| crystal | symmetry | case | functional | remark | result | measured |
|---|---|---|---|---|---|---|
| AlGe2Sb | I-42d | using the GaGe2Sb cell parameters | PBEsol | - | lowest optical-branch frequency at the BZ center (negative for an imaginary mode) 54.08 cm-1 | - |
| MgZr2Sn | P4/mmm | - | HSE06 | - | density of states N(E) averaged over approximately EF ± 0.2 eV 0.644 states/eV per atom; ⟨vF⟩ 4.625 10⁵ m/s | - |
| HfNbTe6Zr | P3m1 | - | r2SCAN | doubtful: it includes the strain energy of another functional's geometry | formation energy -0.83 eV atom⁻¹ | - |
| AlRu5 | P-6m2 | - | PBEsol | - | mean atomic volume 13.4 Å^3/atom | - |
| MgO6SeSn | P312 | - | r2SCAN | without LO-TO splitting | highest optical phonon frequency at Γ 675 cm-1 | - |
| CuNiScY | F-43m | using the YScIrNi cell parameters | PBEsol | - | density of states N(E) averaged over approximately EF ± 0.2 eV 0.722 states/eV per atom; ⟨vF⟩ 4.590 10⁵ m/s; maximum site-projected spin moment 0.000 μ_B; direction-averaged Drude plasma frequency 5.281 eV; orientationally averaged ρλ figure of merit 8.748 10⁻¹⁶ Ω m² | - |
| Sn2GeSiO8 | Cmm2 | - | r2SCAN | - | direction-averaged hole mass mh (harmonic mean) 1.520 m₀ | - |
| Mo3Se8Sn | R-3 | - | r2SCAN | - | mean atomic volume 21.9 Å^3/atom | - |
| MnSe4Te2W2 | P3m1 | - | r2SCAN+rVV10 | not the ground state | mass per unit volume 8.015 g cm⁻³; mean distance to the closest neighbouring atom 2.588 Å; unit-cell edge length a 3.386 Å; unit cell dimension c 20.73 Å; mean Mn-site bond distance (CN = 6) 2.667 Å | - |
| BCHfZr2 | C2/c | - | r2SCAN | - | formation energy -0.66 eV atom⁻¹ | - |
| S8Ti3Zr | P1 | - | r2SCAN | - | mean atomic volume 18.6 Å^3/atom | - |
| Rb4SSe | P4/mmm | +0.5% biaxial strain in the (001) plane | WC | - | lowest optical-branch frequency at the BZ center (negative for an imaginary mode) 46.74 cm-1 | - |
| AsBiSeZn | R3m | - | PET-OMat-S (machine-learned potential) | - | lowest optical-branch frequency at the BZ center (negative for an imaginary mode) 29.70 cm-1 | - |
| Cu2In2Pd2TiZr | P-4m2 | - | PBEsol | without LO-TO splitting | highest optical phonon frequency at Γ 221 cm-1 | - |
| SrHfO3 (strontium hafnate) | Cmcm | - | WC | doubtful: it includes the strain energy of another functional's geometry | formation energy -3.33 eV atom⁻¹ | SrHfO3 (monoclinic): formation enthalpy = -1783.6 kJ/mol, or -3.6972 eV/atom (298 K) |
| 2H-vanadium diselenide | - | - | BEEF-vdW | - | mean atomic volume 22.4 Å^3/atom | - |